DFT results

[r2SCAN+rVV10] C9H9ClN2O2 [P-1]: formation energy = -0.19 eV per atom
[r2SCAN+U] Sr2FeAuO6 [C2/m, no. 12]: formation energy = -1.84 eV per atom
[r²SCAN] Ag6Zn3Al [P21/m, no. 11]: formation energy = -0.03 eV per atom
[r2SCAN+rVV10] Tl2HfO3 [P21/m, no. 11]: formation energy = -2.21 eV per atom
[r²SCAN] BaAu11Si [C2/m, no. 12]: formation energy = -0.21 eV per atom
[r²SCAN] Ni13Ir3 [Amm2, no. 38]: formation energy = 0.02 eV per atom
[r2SCAN+rVV10] Pd5Te8Se2 [Cm, no. 8]: formation energy = -0.34 eV per atom
[r²SCAN] La2Ag4Al5 [Fmmm, no. 69]: formation energy = -0.34 eV per atom
[r²SCAN] Hf2PdSi2 [Immm]: formation energy = -0.88 eV per atom
[r²SCAN] CaPtGe2 [Immm, no. 71]: formation energy = -0.79 eV per atom
[r²SCAN] Pt15CuZn4 [P4/mmm, no. 123]: formation energy = -0.32 eV per atom
[r2SCAN+rVV10] Y4CBrCl4 [C2/m, no. 12]: formation energy = -1.98 eV per atom